Crystal & Symmetry & Case & Method & Result \\
\hline
inverse trirutile Cr2WO6 & P42/mnm & u: Cr 1.5 & r2SCAN+U with 1.5 eV on Cr & η_OER 0.57 V; ΔG(OH* → O*) 1.39 eV; Gibbs free energy of OH adsorption 1.14 eV \\
Fe2SiO4 & Pnma & - & r2SCAN+U & η_OER 0.66 V; ΔG(OH* → O*) 1.45 eV; Gibbs free energy of OH adsorption -0.05 eV; unsigned offset of the step free energy ΔG(OH → O) from 1.6 eV 0.15 eV \\
Fe4 O9 Ti2 & P1, triclinic & - & r2SCAN+U & η_OER 1.30 V; ΔG(OH* → O*) 2.53 eV; Gibbs free energy of OH adsorption 0.23 eV; unsigned offset of the step free energy ΔG(OH → O) from 1.6 eV 0.93 eV \\
Fe2 O5 P1 & C2/c, monoclinic & face: (0 2 1) & r2SCAN+U & η_OER 1.25 V; ΔG(OH* → O*) 2.48 eV; Gibbs free energy of OH adsorption 0.15 eV \\
Lu2 O7 V2 & C2/m, monoclinic & - & DFT-r2SCAN & η_OER 1.10 V; ΔG(OH* → O*) 1.05 eV; Gibbs free energy of OH adsorption 0.24 eV; unsigned offset of the step free energy ΔG(OH → O) from 1.6 eV 0.55 eV \\
B2 Ge1 Ni1 O6 & R-3, rhombohedral & face: (0 0 1) & r2SCAN+U & η_OER 0.99 V; ΔG(OH* → O*) 2.22 eV; Gibbs free energy of OH adsorption 1.48 eV \\